Computed values

With ωB97M-V//ωB97X-D3(BJ), we obtain for the gas-phase dissociation BiO → Bi + O (remark: not checked against measurements) a bond dissociation energy (BDE) at 0 K of 3.52 eV. With HSE06, we obtain for interstitial O in amorphous Ga-Zn oxide (Ga:Zn = 1:2) (at a site where it rests at charge 0 as a peroxide ion, with O bonded to Ga at 1.90 Å, Zn at 2.08 Å, and O bonded to Zn at 1.92 Å, Zn at 1.98 Å) (remark: a learned potential made the glass; not checked against measurements, and a related check on crystals missed; the RPA puts such levels lower in energy; one site in one model) a transition level ε(2-/0) measured down from the CBM of 1.05 eV.